## rebonded SB steps on clean Si(001)-(2×1), reaction SiH3CH3(g) → SiH2CH3* + H* (dissociative adsorption) at the two atoms of the upper terrace's last dimer (bare Si and bare Si), periodic surface cell, 4.73 nm²
r²SCAN+rVV10 results
remark: not checked against measurements; a structure isn't fully relaxed; the steps were kept buckled, though a level form with spins is lower in some methods
reactant adsorption energy (negative if bound): -0.41 eV

## hexagonal gallium(III) nitride (P6₃mc, #186), wurtzite, [0001] tension at a fixed hydrostatic pressure of 4 GPa, other stress components relaxed, stress and strain relative to the hydrostatic state
RPBE results
remark: not checked against measurements
ideal strength in tension (first peak of the true stress vs. strain curve): 30.9 GPa
nominal tensile strain at the stress maximum: 13.8 %

## MoO₂(NH₃)Br* rearrangement to MoO₂(HBr)(NH₂)* over Mo/N-terminated β-Mo₂N(001)
RPBE//rev-vdW-DF2 results
remark: only an estimate, as no saddle converged
E_TS − E_IS, with the adsorbed reactant as initial state: 3.87 eV

## Mn segregant at the coincidence interface between Mo(110) and β-Si₃N₄(0001), one solute per 1.05 nm² of interface, lattice-matched at 15:2 surface cells with a 19.5° twist, mismatch strain of 3.6% and 1.5% taken up by Si₃N₄
r2SCAN meta-GGA results
remark: this method missed its lab check; an idealized interface, with no sites tried inside the Si3N4; the fracture surfaces are metastable; includes a transfer of charge that parted faces wouldn't have
Rice-Wang change in work of separation per solute atom, solute on the Si₃N₄ fracture surface (negative if embrittling): -0.93 eV
change in Griffith work of interfacial separation due to the solute, per unit area, solute on the Si₃N₄ free surface after cleavage: -0.14 J/m²

## the aqueous cleavage of the Si-O bond of Si(OH)3-OGe(OH)3 (a cluster model of SiGe's oxide) by HF, 3 further explicit waters, etchant at 1 mol/L, associative path
PBE0-D3(BJ)/SMD//B3LYP-D4 results
remark: this method missed its lab check
Gibbs energy of activation at 25 °C taken as the largest increase from the reactants or any preceding minimum: 48.8 kJ/mol
per-bond log10 TST rate (rate in s⁻¹) for 1 M etchant at T = 25 °C: 4.2

## SiH₃N(CH₃)₂ + SiH₄ → CH₃N(CH₃)SiH₂SiH₃ + H₂ silylation transition state in the gas phase, singlet PES
ωB97X-D3(BJ) results
r_H–H (bond being formed): 1.05 Å
Mayer BO (H-H, forming): 0.38

## amorphous Si₃N₄ with 4.3 NH₂ and 4.3 NH per 100 Å² of surface, tricarbonyl(2,3-dimethylbutadiene)ruthenium adsorbed on a full inhibitor layer of acetylacetone (enol) (bound by Hacac + NH2* → C5H7O2* + NH3; 3.4 per nm²), simulation cell cross-section 1.16 nm²
transition-state theory on HSE06-D3(BJ)//r²SCAN+rVV10 results
remark: not checked against measurements; one patch of a glass that a learned potential made; the slab has a lower form; with estimated vibrations
log10 of the molecular desorption rate constant in s⁻¹ at 150 °C: 12.5

## AlBr₃ on the (111) surface of molybdenum
detailed balance with unit sticking on RPBE//rev-vdW-DF2 results
remark: the same calculation in rev-vdW-DF2 missed its lab check on binding energies; some starts fell apart, so it may be short-lived
desorption rate constant at 200 °C, log10(k/s⁻¹): -14.9
desorption rate constant at 300 °C, log10(k/s⁻¹): -9.4
desorption rate constant at 400 °C, log10(k/s⁻¹): -5.5

## WSi2 (I4/mmm), free-standing 0.78 nm thick (001) film, 6 atomic layers, both faces Si-terminated and cut 1.29 Å above the next W layer, 300 K, current along [110]
PBEsol + non-self-consistent spin-orbit coupling on rescaled r²SCAN geometries results
remark: not checked against measurements
ballistic conductance per unit width at E − E_F = -0.2 eV: 5.87 G₀/nm
ballistic conductance per unit width at E − E_F = -0.1 eV: 4.76 G₀/nm
ballistic conductance per unit width at E − E_F = +0.1 eV: 6.39 G₀/nm
ballistic conductance per unit width at E − E_F = +0.2 eV: 6.45 G₀/nm

## polar orthorhombic (Pca21) HfO2, (101) film at +1% biaxial strain, uniform polarization reversal with oxygen crossing the cation planes, through Pbcm
r²SCAN+rVV10 results
volume per cation site at the transition state: 32.99 Å3
calculated band gap (at the transition state): 4.83 eV

## cubic ruthenium monoaluminide (Pm-3m, #221), constant hydrostatic P = 4 GPa, tension ∥ [111], other σ_ij relaxed, σ and ε referenced to the state under P alone
r2SCAN meta-GGA results
remark: run without spin, though a magnetic state lies lower at the highest stress; past the first instability in r2SCAN
transverse strain ε_⊥ orthogonal to [1-10] and the load under an applied tensile strain of 15%: -3.7 %
transverse strain ε_⊥ orthogonal to [1-10] and the load under an applied tensile strain of 17.5%: -4.3 %
transverse strain ε_⊥ orthogonal to [1-10] and the load under an applied tensile strain of 20%: -5.0 %
transverse strain ε_⊥ orthogonal to [1-10] and the load under an applied tensile strain of 22.5%: -5.6 %
transverse strain ε_⊥ orthogonal to [1-10] and the load under an applied tensile strain of 25%: -6.2 %
transverse strain ε_⊥ orthogonal to [1-10] and the load under an applied tensile strain of 27.5%: -6.7 %

## the gas-phase dissociative electron attachment e⁻ + IrHCl3 → IrCl3 + H⁻
B2GP-PLYP-D3(BJ)//ωB97X-D3(BJ) results
remark: not checked against measurements
thermochemical threshold at 0 K: 2.13 eV

## AlH₂I* → AlH₂* + I* on Al/Ir-terminated IrAl(110)
harmonic transition-state theory on r²SCAN+rVV10//rev-vdW-DF2 results
remark: the same calculation in rev-vdW-DF2 missed its lab check on barriers; a bond is so stretched that an adsorbate may be little more than its pieces; the barrier may be far too high, as the path may not begin at the reactant's lowest pose; the saddle is mainly another motion than the bond's breaking
log10 of the forward rate coefficient in s⁻¹ at 200 °C: 3.2
log10 of the forward rate coefficient in s⁻¹ at 300 °C: 4.8
log10 of the forward rate coefficient in s⁻¹ at 400 °C: 5.9
lg(k_rev/s⁻¹) at 300 °C, site-normalised, unit coverages: 5.0

## Y4Rh9Si5 (R-3m), r2SCAN structure
LAK + Boltzmann transport with a constant mean free path results
remark: the same calculation in r2SCAN missed its lab check; so anisotropic that a polycrystal's value can lie far from the mean
ordinary Hall coefficient R_0 at 295 K in a weak field parallel to a (negative for electron-like carriers): 3.22 ×10⁻¹⁰ m³/C
ordinary Hall resistivity per unit field ρ_H/B at 295 K for weak B along c (negative for electron-like conduction): 6.17 ×10⁻¹⁰ m³/C
ordinary Hall coefficient R_0 in the weak-field limit at 295 K, averaged over directions (negative for electron-like carriers): 4.20 ×10⁻¹⁰ m³/C

## bare Ru(0001) versus amorphous SiO2 with 4.1 OH per nm², initial uptake of tricarbonyl(trimethylenemethane)ruthenium after the inhibitor benzaldehyde (100 Pa; a full layer wherever it stays), precursor at 10 Pa
transition-state theory on optB88-vdW//r²SCAN+rVV10 (no better than guessing on published processes) results
remark: r2SCAN+rVV10 missed its lab check on sticking probabilities; first steps on ideal surfaces, not a film's selectivity; one patch of a glass that a learned potential made; the limits are for a further step that takes 1 s or no time; the reference surface relaxed to a lower form; the slab has a lower form; this approach missed its lab check on selectivity; uptake on Ru(0001) may be too high
lower bound on the uptake rate on Ru(0001) relative to that on SiO₂ at 250 °C, as log10: -8.8
lower bound on the uptake rate on Ru(0001) relative to that on SiO₂ at 350 °C, as log10: -7.3
upper end of the range of log10(rate on Ru(0001) / rate on SiO₂) for uptake at 250 °C: -6.5
upper end of the range of log10(rate on Ru(0001) / rate on SiO₂) for uptake at 350 °C: -3.4

## tetragonal (P42/nmc) phase of HfO₂ with cation-site Gd on 6.25% of cation sites and anion-site F on 3.12% of anion sites, fully relaxed, single Hf₃₀Gd₂O₆₂F₂ SQS
DFT-LDA results
remark: not checked against measurements; the tetragonal cell is distorted, and is tetragonal only on average
mean high-frequency relative permittivity: 5.08

## rhombohedral IGZO (R3m, #160), Rh-for-In substitution (Rh_{In})
r²SCAN with HSE06 band edges results
remark: less sure for a partly filled d or f shell; the host's gap may be too narrow
transition level ε(2+/+) measured from the VBM: 0.55 eV
transition level ε(2+/+) measured down from the CBM: 2.48 eV
transition level ε(+/0) measured from the VBM: 1.37 eV
transition level ε(+/0) measured down from the CBM: 1.66 eV

## Ni(CH3C(CH2)CH3)Cl adsorbed on Al/Ni-terminated NiAl(110)
rev-vdW-DF2 results
nearest surface Al distance from adsorbate Ni: 2.41 Å
shortest Ni(adsorbate)–Ni(surface) bond length: 2.48 Å
nearest surface Al distance from adsorbate Cl: 2.31 Å
longest intra-adsorbate Ni-C bond length: 2.04 Å
d_max(C-C) within the adsorbate: 1.51 Å
Ni–Cl bond distance in the adsorbate: 2.28 Å

## a-SiO₂ with a surface OH coverage of 4.1 per nm², reaction OH* + toluidine → C7H8N* + H2O (toluidine = p-toluidine), 10 Pa gas pressure, 1.45 nm² cell
transition-state theory on rev-vdW-DF2//r²SCAN+rVV10 results
remark: this method missed its lab check on sticking probabilities; one patch of a glass that a learned potential made; the slab has a lower form
k_B T² d ln k/dT for the reaction from the adsorbed state at 250 °C: 1.57 eV
common logarithm of the forward reaction rate coefficient (per second, from the adsorbed state) at 250 °C: -3.0
log k_b (base 10, backward reaction, s⁻¹) at 250 °C: 2.6
lg of the reactive collision probability at the surface at 250 °C: -12.0

## otherwise clean Si(001)-2×1, with one P atom just under the site, reaction H* + H* → H2(g) (recombinative desorption) at the two atoms of one dimer (Si-H and Si-H), 2.36 nm² cell
r²SCAN+rVV10 results
ZPE correction to the barrier: -0.11 eV
ΔZPE of reaction (to separated products): -0.17 eV

## breaking of the Si-N bond in a cluster model of SiCN, Si(NH₂)₃-N(CH₃)₂, by HF with H₃O⁺ participation in the aqueous phase, associative route in 1 M pre-associated etchant with 3 extra explicit solvent waters
LC-ωPBE-D3(BJ)/SMD//B3LYP-D4 results
remark: this method missed its lab check; the change with temperature is unreliable; probably overstates the barrier, as another protonated group would leave first; ωB97M-V's Si-N barriers are far below those from measured etch rates
log10(k_Eyring/s⁻¹) per bond at 80 °C with 1 mol/L pre-associated etchant: 6.0

## second transition state in the aqueous cleavage of the Si-O bond of Si(OH)F2-OSiH3 (a cluster model of SiO2) by two HF, 3 further explicit waters, etchant at 1 mol/L, its parts already together, associative path; at this point: 2 H transfers
ωB97M-V/SMD//B3LYP-D4 results
Wiberg bond order between the central Si and the leaving O: 0.47
IAO charge on the central Si atom: 2.01 e
IAO-derived partial atomic charge on the O being displaced: -0.91 e

## the aqueous cleavage of the Si-O bond of Si(OSiH3)3-OH (a cluster model of SiO2) by HF with HCl, 3 further explicit waters, etchant at 1 mol/L, its parts already together, associative path
ωB97M-V/SMD//B3LYP-D4 results
remark: this method missed its lab check
G_rel of the reactant complex (RC) at 25 °C, with the infinitely separated reactants set to zero: 23.4 kJ/mol
Gibbs free energy of the first transition state (Si-F bond formation and H transfer) relative to the separated reactants at 25 °C: 63.4 kJ/mol
Gibbs free energy at 25 °C of adduct intermediate Int1 referenced to the infinitely separated reactants: 45.5 kJ/mol
G_rel of intermediate 2 (adduct, 25 °C, reference: reactants at infinite separation): 40.4 kJ/mol
ΔG(separated reactants → adduct IM3) at 25 °C: 40.3 kJ/mol
ΔG(INT4) vs. separated reactants (adduct, 25 °C): 32.2 kJ/mol

## a-Al₂O₃ with a surface OH coverage of 7.2 per nm², MoCl5 adsorbed on a full inhibitor layer of hexanethiol (bound by HexSH + OH* → C6H13S* + H2O; 4.5 per nm²), less one molecule per cell,, 10 Pa gas pressure, 1.11 nm² cell
transition-state theory on r²SCAN+rVV10 results
remark: not checked against measurements; one patch of a glass that a learned potential made; the slab has a lower form; with estimated vibrations
log₁₀ of the equilibrium fractional surface coverage of the undissociated molecule at 400 °C, reactions excluded: -6.8

## dissociation of adsorbed Ta(CH₃OH)(CH₃O)₂(NH) to adsorbed Ta(CH₃O)₂(NH) and CH₃OH on N-terminated ε-TaN(10-11)
optB88-vdW//rev-vdW-DF2 results
remark: the same calculation in rev-vdW-DF2 missed its lab check
E_TS − E_IS, with the adsorbed reactant as initial state: 0.53 eV

## SiH₃O⁻ formation from gaseous AlH₂(OSiH₃) by electron-induced ion-pair dissociation, leaving AlH₂⁺
ωB97M-V//ωB97X-D3(BJ) results
remark: not checked against measurements
thermochemical threshold at 0 K: 9.65 eV

## amorphous HfF4, reaction Hf(CH3)4* → Hf vacancy + Hf(CH3)4(g) at a top Hf atom (originally bonded to 6 F), 1.39 nm² cell
RPBE//r²SCAN+rVV10 results
remark: not checked against measurements; one site of one small amorphous model
desorption energy of the volatile etch product: -0.59 eV

## gas-phase dissociative ionization e⁻ + ZnMe2 → ZnMe + CH3⁺ + 2 e⁻
CCSD(T)//ωB97X-D3(BJ) results
remark: not checked against measurements
thermochemical threshold at 0 K: 13.04 eV

## gas-phase dissociative electron attachment e⁻ + BMe2(OCH2CF3) → BMe(OCH2CF3) + CH3⁻
r²SCAN-D4//ωB97X-D3(BJ) results
remark: not checked against measurements
thermochemical threshold at 0 K: 4.22 eV

## splitting of adsorbed CH₃CH₂CH₂ into adsorbed CH₃CHCH₂ and one hydrogen adatom on the silicon-terminated (10-11) plane of hexagonal MoSi₂
harmonic transition-state theory on r²SCAN+rVV10//rev-vdW-DF2 results
remark: the same calculation in rev-vdW-DF2 missed its lab check on barriers; the surface itself rearranges; the barrier may be too low, as DFT didn't follow the whole path
log10 of the forward rate coefficient in s⁻¹ at 200 °C: 0.0
log10 of the forward rate coefficient in s⁻¹ at 300 °C: 2.2
log10 of the forward rate coefficient in s⁻¹ at 400 °C: 3.7
lg(k_rev/s⁻¹) at 300 °C, site-normalised, unit coverages: -0.6

## WN (Pm-3m), Co migration by the interstitial mechanism
PBEsol on r²SCAN geometries results
m_Co at the TS: 0.0 μB

## ZB indium(III) arsenide, Sn-for-As substitution (Sn_{As}), charge state -1
DFT (PBEsol) results
remark: the host's gap nearly or wholly closes in this functional
harmonic tin–indium stretch constant for the 4 closest indium atoms: 6.8 eV/Å²